Relaxed structures from a DFT study of the recoil ejection of HfF4 from the surface of a rearranged form of amorphous HfO2 with F, then modified (O replaced by 2 F: 2.5 per nm²); 1 Hf-O and 3 F-Hf bonds to the surface and whose Hf lies 1.86 Å below the highest atom

They can include metastable forms, forms that only their symmetry keeps from distorting, and reference structures, such as a clean host or a free molecule. Many lattices were held, and may come from another functional. Learned potentials proposed many of the starting structures, and made any amorphous part.

A slab (14 F, 6 H, 28 Hf and 52 O atoms), relaxed in r2SCAN with the first 49 atoms held:
100
Lattice="11.0452 0 0 -0.3012 10.8186 0 0 0 26.9" pbc="T T F"
H 3.936 6.808 2
O 4.147 7.473 2.655
H 0.503 1.544 3.021
H 2.618 3.776 3.006
O 1.034 0.885 3.479
O 1.971 3.436 3.627
H 6.892 8.544 3.691
O 1.544 9.102 3.869
O 9.528 8.735 4.066
Hf 3.057 7.979 4.209
H 4.377 10.627 4.22
O 2.018 6.307 4.3
O 4.565 9.685 4.311
O 6.901 8.257 4.61
Hf -0.088 9.996 4.559
O 10.165 4.413 4.75
Hf 2.333 1.742 4.914
O 4.261 1.958 4.916
Hf 1.026 4.792 4.981
H 6.879 6.044 4.958
O 9.872 0.572 5.287
O 6.962 5.309 5.578
O 7.571 2.533 5.751
Hf 8.725 8.243 5.782
O 1.72 0.124 5.932
Hf 5.617 9.168 6.042
O 1.548 3.061 6.129
Hf 8.717 4.309 6.109
O 3.958 7.954 6.117
Hf 5.618 2.347 6.356
O 9.403 6.454 6.389
O 10.53 9.066 6.431
O 5.564 0.263 6.567
Hf 8.797 1.012 6.78
O 7.66 9.826 6.836
O 0.983 5.385 6.872
O 5.046 4.194 6.951
O 6.887 7.56 6.973
O 9.74 2.813 7.215
Hf 6.206 5.764 7.69
O 1.466 8.172 7.661
Hf 0.733 10.249 7.7
Hf -0.152 6.857 7.828
Hf 0.517 3.438 7.92
O 7.726 4.499 7.956
O 4.279 2.079 8.061
O 6.846 1.814 8.203
Hf 3.387 7.977 8.179
O 5.192 9.052 8.168
O 10.001 0.206 8.232
O 4.21 6.126 8.337
O 1.019 1.525 8.375
O 10.336 5.017 8.634
O 2.819 10.172 8.557
Hf 5.162 0.311 8.697
Hf 4.062 3.968 8.786
O 9.396 8.067 8.797
Hf 7.369 8.694 8.755
F 2.076 4.406 8.905
O 6.776 6.834 9.406
Hf 7.47 3.171 9.546
O 6.715 10.444 9.537
O 5.775 4.233 9.636
O 0.437 9.856 9.692
O 0.454 6.846 9.9
Hf 10.755 1.048 9.994
O 0.122 3.122 10.246
O 3.019 8.111 10.213
O 8.784 1.712 10.32
O 4.306 0.416 10.544
F 3.311 3.07 10.544
Hf 10.427 5.098 10.611
O 8.392 4.673 10.721
Hf 10.193 8.538 10.745
Hf 2.284 10.121 10.71
F 6.295 1.86 10.845
O 7.944 8.62 10.894
O 1.454 1.011 11.132
F 3.697 5.536 11.083
Hf 7.574 6.52 11.199
Hf 7.939 0.061 11.256
O 9.604 10.444 11.322
Hf 1.98 6.9 11.413
O 9.579 6.746 11.615
O 1.086 5.044 11.686
Hf 1.664 2.943 11.872
O 0.955 8.535 11.851
F 5.846 10.099 12.052
Hf 5.017 0.992 12.474
O 6.199 6.079 12.466
F 3.238 10.134 12.533
F 3.165 1.775 12.802
F 5.252 3.211 12.76
F 7.339 1.143 12.855
Hf 4.585 5.138 13.026
F 0.213 2.68 13.07
F 3.187 6.752 13.101
F 2.804 4.086 13.208
F 5.102 0.611 14.311
F 4.788 5.254 14.884
